Calculated properties

compound	system	method	remark	IE of occupied level 7, numbered from the top with degenerate levels merged [eV]	IE of occupied level 8, numbered from the top with degenerate levels merged [eV]	IE of occupied level 9, numbered from the top with degenerate levels merged [eV]	IE of occupied level 10, numbered from the top with degenerate levels merged [eV]	IE of occupied level 11, numbered from the top with degenerate levels merged [eV]	IE of occupied level 12, numbered from the top with degenerate levels merged [eV]
gaseous GeH2(py)	name: dihydrido(pyridine)germanium	G0W0@ωB97X-D3(BJ)//ωB97X-D3(BJ)	-	14.6	15.8	16.7	16.8	17.1	18.8
gaseous tfac	name: the neutral radical of the trifluoroacetylacetonato ligand	G0W0@ωB97X-D3(BJ)//ωB97X-D3(BJ)	not checked against measurements	14.0	14.5	14.5	15.4	15.4	15.8